HfSeTe, Te_Se⁰ center in a sheet, supercell of 48 atoms by PBE -> calculated highest occupied to lowest unoccupied eigenvalue gap 0.000 eV
FeSi-type CoGe by RPBE -> calculated highest occupied to lowest unoccupied eigenvalue gap 0.000 eV
SnSi2Ge3 (P1, #1), Ga_Si center (site 4 of 4), 1 in every 12 substituted by AM05 -> calculated highest occupied to lowest unoccupied eigenvalue gap 0.000 eV
Ge4Si (C2/m, #12) by rev-vdW-DF2 -> calculated highest occupied to lowest unoccupied eigenvalue gap 0.100 eV
In2GaSb3 (I-4m2, #119), Cd_Ga center, 1 in every 5 substituted by PBE -> calculated highest occupied to lowest unoccupied eigenvalue gap 0.000 eV
roquesite (CuInS2), Co_Cu center, 1 in every 8 substituted by PBEsol -> calculated highest occupied to lowest unoccupied eigenvalue gap 0.000 eV
Al7InP6As2 (C2, #5), Ru_Al center (site 4 of 4), 1 in every 14 substituted by r2SCAN -> calculated highest occupied to lowest unoccupied eigenvalue gap 0.000 eV
2H-WSSe (P63mc, #186), Cl_S center, 1 in every 8 substituted by HSE06 -> calculated highest occupied to lowest unoccupied eigenvalue gap 0.000 eV, maximum site-projected spin moment 0.309 μB
CdZn3S2Te2 (Cmm2, #35), As_Te center, 25% As substitution by PBEsol -> calculated highest occupied to lowest unoccupied eigenvalue gap 0.000 eV
GaAs (Cmc21, #36), Sn_Ga center, +1% biaxial strain in the (10-10) plane, 1/16 doping by PBEsol -> calculated highest occupied to lowest unoccupied eigenvalue gap 0.000 eV, calculated widest gap in the density of states around EF 0.206 eV [measured: GaAs (phase not stated): band gap = 1.43 eV (low-temperature grown)]
SrPbHfTiO6 (I-4, #82), Ni_Ti center, 1 in every 4 substituted by PBE0 -> calculated highest occupied to lowest unoccupied eigenvalue gap 2.402 eV
γ-InSe (R3m), Pb substituting for In (site 1 of 2), 1 in 14 by optB88-vdW -> calculated highest occupied to lowest unoccupied eigenvalue gap 0.000 eV, calculated widest gap in the density of states around EF 0.253 eV [measured: undoped InSe (γ, R3m): band gap = 1.25 eV (single crystal, 298 K, PL peak energy, exfoliated multilayer flake about 20 nm thick, photoluminescence)]
sulphotsumoite (Bi3Te2S), S_Bi⁰ center (next to 3 S), supercell of 36 atoms by optB88-vdW -> calculated highest occupied to lowest unoccupied eigenvalue gap 0.000 eV
HgZnTe2 (P-4m2, #115), In_Zn center, 12.5% In substitution by revPBE -> calculated highest occupied to lowest unoccupied eigenvalue gap 0.000 eV
InGaP2 (Cm, #8), V_Ga⁰ center (site 1 of 3), supercell of 36 atoms by HSE06 (remark: doubtful: the step to a band edge, which was taken from another method's bands, may not hold here) -> calculated highest occupied to lowest unoccupied eigenvalue gap 0.079 eV
Bi2Sb2SeTe2S3, Si_Sb center (3-fold site) in a sheet, 25% Si substitution by PBEsol+D3 -> calculated highest occupied to lowest unoccupied eigenvalue gap 0.063 eV
In3Al2As3Sb2 (Cm, #8), V_Al⁰ center (next to 3 As and 1 Sb), supercell of 30 atoms by HSEsol -> calculated highest occupied to lowest unoccupied eigenvalue gap 0.000 eV
SnPbS2 (P4/mmm, #123), Sb_Pb center, 1 in every 8 substituted by r2SCAN -> calculated highest occupied to lowest unoccupied eigenvalue gap 0.000 eV
zuktamrurite (FeP2), P_Fe⁰ center, supercell of 24 atoms by r2SCAN -> calculated highest occupied to lowest unoccupied eigenvalue gap 0.000 eV
InAlSe2 (Cm), Zn substituting for Al (site 3 of 3), 16.7% Zn by rev-vdW-DF2+U (remark: doubtful: the moment doesn't fit the electron count, so bands are partly filled on this k-mesh) -> calculated highest occupied to lowest unoccupied eigenvalue gap 0.000 eV
Hf3ZrS8 (P-3m1, #164), H_i⁰ center, supercell of 36 atoms by r2SCAN -> calculated highest occupied to lowest unoccupied eigenvalue gap 0.000 eV
SnGe3Si2N8 (Pm, #6), C_N center (site 1 of 8), 6.25% C substitution by PBEsol -> calculated highest occupied to lowest unoccupied eigenvalue gap 0.279 eV
CdZn2Se3 (P3m1), Bi substituting for Se (next to 4 Zn), 1 in 12 by PBE (remark: doubtful: the moment doesn't fit the electron count, so bands are partly filled on this k-mesh) -> calculated highest occupied to lowest unoccupied eigenvalue gap 0.000 eV
Sb6Se2Te7 (C2/m, #12), Sb_i⁰ center, supercell of 30 atoms by r²SCAN+D4 -> calculated highest occupied to lowest unoccupied eigenvalue gap 0.000 eV
TaNbN2 (Cmc21, #36) by PBEsol -> calculated highest occupied to lowest unoccupied eigenvalue gap 0.000 eV
Sn3PtSe8 (P-3m1, #164), Sn_i⁰ center, supercell of 36 atoms by PBE -> calculated highest occupied to lowest unoccupied eigenvalue gap 0.000 eV
GaAl2PAs2 (P3m1), neutral As vacancy (next to 4 Al), 24-atom cell by PBE+D3(BJ) (remark: doubtful: the moment doesn't fit the electron count, so bands are partly filled on this k-mesh) -> calculated highest occupied to lowest unoccupied eigenvalue gap 0.000 eV
SnGe13Si2 (P3m1, #156) by LDA -> calculated highest occupied to lowest unoccupied eigenvalue gap 0.017 eV
BiSb3Se2Te4 (Cm, #8) by revPBE+D3(BJ) -> calculated highest occupied to lowest unoccupied eigenvalue gap 0.127 eV
GaAlP2 (P3m1), neutral P interstitial, 36-atom cell by vdW-DF-cx -> calculated highest occupied to lowest unoccupied eigenvalue gap 0.000 eV
Ge3Si (P3m1, #156) by GFN1-xTB (tight binding) -> calculated highest occupied to lowest unoccupied eigenvalue gap 0.121 eV
Mo4SSe7 (P3m1, #156), Nb_Mo center (site 4 of 4), 25% Nb substitution by PBE+D3(BJ) -> calculated highest occupied to lowest unoccupied eigenvalue gap 0.000 eV